MgZn5S4Te2 (Cm) | r2SCAN+rVV10 | formation enthalpy -0.92 eV per atom
Mg4TaNbN6 (C2) | PET-OMat-S (machine-learned potential) | formation enthalpy -1.10 eV per atom
CuGa3As2Te2 (P-4m2) | BEEF-vdW | formation enthalpy -0.30 eV per atom
Pt4InGa3Ge4 (P-43m) | mBEEF | formation enthalpy -0.58 eV per atom
TlSnBr3 (R3c) | PET-OMat-S (machine-learned potential) | formation enthalpy -0.97 eV per atom
Al6P3As2Sb (P3m1) | PET-MAD-S 1.6 (machine-learned potential) | formation enthalpy -0.57 eV per atom
Tl2CuSbS4 (I-42m) | DFT (PBEsol) | formation enthalpy -0.13 eV per atom
CdIn2HfO6 (R3) | hybrid DFT (HSE06) (remark: doubtful: it includes the strain energy of another functional's geometry) | formation enthalpy -2.07 eV per atom